* monoclinic InAl2As3 (indium aluminum arsenide) [Cc, no. 9]: PET-OMat-S (machine-learned potential) Debye temperature from elastic constants 316.5 K
* cubic intermetallic V6RhCu [Pm-3, no. 200], neutral Rh vacancy (Vac(Rh)), relative to the pure elements, supercell of 32 atoms: PET-OMat-S (machine-learned potential) defect formation energy 3.69 eV
* tetragonal intermetallic Ti4Pd4Zn [I4/mmm, no. 139]: LDA DOS near E_F (about ±0.4 eV) 0.983 states/eV per atom
* monoclinic Y3LuW4N12 (yttrium lutetium tungsten nitride) [C2, no. 5]: AM05 (remark: doubtful: it includes the strain energy of another functional's geometry) energy relative to the composition-weighted average of YWN3 and LuWN3 in their C2/c forms -4.590 meV per atom
* In2TeS [R3m]: r2SCAN+SOC (remark: doubtful: it includes the strain energy of another functional's geometry) E_form -0.55 eV atom⁻¹
* monoclinic Li3Tl2Br5 (lithium thallium bromide) [C2/m, no. 12], (010)-oriented surface, 6.3 Å thick: GAM ionization potential 5.98 eV
* tetragonal intermetallic Nb10FeCo [I4/mmm, no. 139]: MS0 DOS near E_F (about ±0.4 eV) 1.031 states/eV per atom, spin polarization near the Fermi level 10.51 %, maximum local spin moment 1.579 μ_B
* triclinic MgZn2CoF8 (magnesium zinc cobalt fluoride) [P-1, no. 2]: r2SCAN maximum local spin moment 2.768 μ_B, energy relative to the composition-weighted average of Mg3CoF8 and Zn3CoF8 in their C2/m forms 1.503 meV per atom
* tetragonal intermetallic PtPd2Al(101) [I4/mcm, no. 140], 8.9 Å thick: PBEsol surface formation energy 1.79 J/m²
* monoclinic NbSe4 (niobium selenide) [C2/c, no. 15], Zr replacing Nb (Zr(Nb)), on 1 of 6 sublattice sites: PBEsol DOS near E_F (about ±0.4 eV) 0.242 states/eV per atom
* orthorhombic Na5MoNO4 [Cmcm, no. 63]: r2SCAN+D3(BJ)-ATM calculated widest band gap in the vicinity of the Fermi level 2.978 eV, calculated HOMO-LUMO gap 2.978 eV
* trigonal Rh3Ge2 (rhodium germanide) [P-3m1, no. 164], neutral interstitial H (H(i)), 30-atom cell, Ge-rich growth conditions: PBEsol (remark: doubtful) defect formation energy 0.23 eV
* monoclinic intermetallic La3Au3Al5Ga [Cm, no. 8]: EV93 DOS near E_F (about ±0.4 eV) 0.523 states/eV per atom
* trigonal intermetallic La2Au3Zn6 [P31m, no. 157]: r2SCAN DOS near E_F (about ±0.4 eV) 0.558 states/eV per atom
* monoclinic LiCoPO4 [C2/c, no. 15], neutral P-on-Li antisite (P(Li)), cell size N_atoms = 42: r2SCAN+rVV10 total spin magnetic moment of the cell 18 μ_B, maximum local spin moment 2.659 μ_B
* Ta5Fe [P4/mmm]: PBEsol shear sound speed (polycrystalline) 2.080 km s⁻¹, Debye temperature from elastic constants 274.1 K